r2SCAN+rVV10 gives a neutral B atom on Al's site in H/AlN(0001) (H coverage of 3/4 monolayer, surface supercell of 1.00 nm²) (remark: this method missed its lab check) a surface segregation energy from the fifth atomic layer to a covered site (negative if favourable) of -0.99 eV, an energy change on moving the solute from the fifth atomic layer to a threefold top-layer site (negative if favourable) of -1.28 eV and a fifth-to-third atomic layer segregation energy ΔE_seg (negative when energetically favored) of -0.20 eV.